At the r2SCAN+rVV10 level, a free-standing (011) film of 7 cation layers cut from non-polar orthorhombic (Pbcn) ZrO2 (indexed on a 5.0 × 5.6 × 5.2 Å cell, bare) (remark: this method missed its lab check; the Pbcn crystal isn't quite a minimum; the film left that phase as it relaxed, and what it became depends on the search) shows a Δd_1,2/d_bulk (cation layers counted from the surface, average of both surfaces) of -22.2 %, a Δd_2,3/d_bulk (cation layers counted from the surface, average of both surfaces) of 2.5 % and a Δd_3,4/d_bulk (cation layers counted from the surface, average of both surfaces) of -6.4 %.